Simulation summary

GGA-PBEsol run on bare Rh(111) surface, band of the Mo-F stretch of F bonded to Mo and Rh (mixed with the skeletal bend at Rh bonded to F and 9 Rh; the lower in wavenumber of 2 such; one mode per cell) at the reacting site after the step MoF6 → MoF5* + F*, simulation cell of 1.0 nm² (remark: the product may have lower forms) finished: mean length of the stretching bonds = 2.038 Å